Calculated properties

[PBEsol ΔSCF on r2SCAN+rVV10 geometries] (0001)-oriented β-Si3N4 with surface concentrations of 6.0 × 10¹⁴ NH2/cm² and 6.0 × 10¹⁴ NH/cm², surface N atom (bonded to H and Si, and to Si of the adsorbate; donating an H bond to N; level with the adsorbate-free surface's top heavy atom) beside the adsorbed product of the step N-SiHCl2* + NH3 → N-SiHCl(NH2)* + HCl (earlier: SiHCl3 binds at N-H and loses Cl as HCl), θ = 0.67 nm⁻² (remark: its lab check passed, but had no case like this; the product may have lower forms): N 1s core ionization energy (relative to the vacuum level of the surface with no adsorbate, calibrated using one experimental peak) = 401.61 eV, N 1s CLS relative to the substrate component = 1.06 eV
[ωB97M-V//r2SCAN+rVV10] a-SiO2 (4.1 OH/nm²), reaction O-[C4H12NSi]* + Zr(NMe2)4 → O-Zr(NMe2)3* + [C4H12NSi]NMe2 (Zr(NMe2)4 = tetrakis(dimethylamido)zirconium) at a full inhibitor layer of bis(dimethylamino)dimethylsilane (bound by SiMe2(NMe2)2 + H* → SiC4H12N* + C2H7N; 2.1 per nm²), supercell area of 1.45 nm² (remark: not checked against measurements; one patch of a glass that a learned potential made; the slab has a lower form): ΔE, separated reactants → adsorbed products = -0.20 eV, overall energy change of reaction from isolated reactants to isolated products = -0.38 eV
[RPBE//r2SCAN+rVV10] initially bare TiN(100), after replacing 8.4 N per nm² by 2 O each, reaction N(surface) + 2 H2O(g) → 2 O(surface) + NH3(g) + 1/2 H2(g), 0.71 nm² cell (remark: not checked against measurements; a rebuilt layer, which a real surface needn't reach): mean reaction energy between zero coverage and this coverage = -1.94 eV, average ΔE of reaction over the coverage range from 5.6 per nm² to the present coverage = -2.50 eV
[harmonic transition-state theory on r2SCAN+rVV10//rev-vdW-DF2] the reaction W(cyclo[CCHCHCHCHCH])(C6H6)* → W(C6H6)* + cyclo[CCHCHCHCHCH]* on Si-terminated tetragonal WSi2(112) (remark: the same calculation in rev-vdW-DF2 missed its lab check on barriers): log10 kf(200 °C) in s⁻¹ = 10.6, log10 kf(300 °C) in s⁻¹ = 11.1, log10 kf(400 °C) in s⁻¹ = 11.4, log₁₀(k_−1/s⁻¹), reverse step, per site with θ = 1 for each reacting adsorbate, T = 300 °C = -4.5